DFT results

| crystal | symmetry | functional | cell volume per atom [Å^3/atom] |
|---|---|---|---|
| Hg6ZnS2Se5 | R3m | vdW-DF-cx | 27.7 |
| In2BiSbO8 | Immm | MACE-MPA-0 (machine-learned potential) | 13.4 |